NbC [#225], Ni diffusing by the vacancy mechanism, substitutional on the Nb site, paired with V_Nb by DFT (r2SCAN) (remark: not checked against measurements; a lower path may be missing; activation energies built on it missed their lab check) -> barrier to long-range 3D migration 3.72 eV, maximum saddle-point energy of the dopant-moving jumps, with the lowest dopant–vacancy pair as zero 0.67 eV
diffusion of the pair of substitutional S and a vacancy on Al sites along the coincidence interface of Al3Sc(111) with N-terminated WC-type TaN(0001), matched at 1:4 surface cells, rotated by 0°, TaN strained by -1.6% and -1.6% by DFT (r2SCAN) (remark: this method missed its lab check; an idealized interface; a lower path may exist) -> migration barrier along [10-1] 1.63 eV, migration barrier along [-12-1] 1.63 eV, lowest activation energy for migration along the boundary minus that in the bulk 0.23 eV, migration barrier in the easiest direction minus the bulk's, plus the segregation energy -0.89 eV
Ti2AlN [#194], Au diffusing interstitially by PBEsol on r2SCAN geometries (remark: not checked against measurements) -> Em in the (001) plane 0.16 eV, highest saddle-point energy along the Au diffusion path relative to bulk Au 1.63 eV
diffusion of the Si self-interstitial along the coincidence interface of C54 TiSi2(001) with Ti-terminated TiN(111), lattice-matched with 7:19 surface cells at a relative rotation of 4.2°, TiN lattice strained -3.1% and -3.6%, lattice parameters ordered a < b < c by DFT (PBEsol) (remark: the same calculation in r2SCAN missed its lab check; an idealized interface; not relaxed in its magnetic state; may depend on the cell's width; the interface was relaxed in a higher electronic state) -> migration barrier along [110] 1.17 eV, in-plane diffusion barrier normal to [110] 1.17 eV, lowest activation energy for migration along the boundary minus that in the bulk 1.07 eV, migration barrier in the easiest direction minus the bulk's, plus the segregation energy -1.31 eV